DFT results

We ran r2SCAN on a Ga atom (with a share of the trapped electrons; neighbours O at 1.87, 1.90 and 1.92 Å; nearest metal In at 2.64 Å; 1.58 Å from the defect) at an O vacancy (charge 0; the missing O was bonded to 1 In and 2 Ga; nearest metals Ga at 1.6 Å, In at 1.7 Å, Ga at 2.5 Å, Zn at 3.0 Å and Ga at 3.5 Å) in low-density amorphous InGaZnO4 (5.53 g/cm³) (remark: not checked against measurements; a learned potential made the glass; with the core hole its sign may differ) and found that its Ga 1s binding energy shift in the initial-state approximation, relative to the Ga mean in the pristine film is 0.09 eV and its Ga 1s binding energy shift without final-state effects, relative to the same atom in the absence of the defect is 0.23 eV.